First-principles data

According to ωB97M-V/SMD//B3LYP-D4 with no outer waters, the [Zn(C4H4O6)(OH)(H2O)3]⁻ anion in water (distorted trigonal bipyramidal, singlet, ligand bound by 1 carboxyl O, protonated at alcohol O ×2; ligand, in any protonation state: L-tartrate) has an E_HOMO of -9.733 eV, an energy of the lowest unoccupied molecular orbital (which may be diffuse) of 0.557 eV, a ΔE_solv (continuum model) of -370.0 kJ mol⁻¹ and a dipole moment about the center of mass of 19.96 D. According to ωB97M-V/SMD//B3LYP-D4 with no outer waters, [In(C2H8N2)2(H2O)2]³⁺ in aqueous solution (octahedral, singlet, ligand bound by 4 amine N; ligand, in any protonation state: ethylenediamine) has an E_HOMO of -10.965 eV, an energy of the lowest unoccupied molecular orbital (which may be diffuse) of 0.158 eV, a ΔE_solv (continuum model) of -1723.9 kJ mol⁻¹ and a dipole moment about the center of mass of 3.74 D.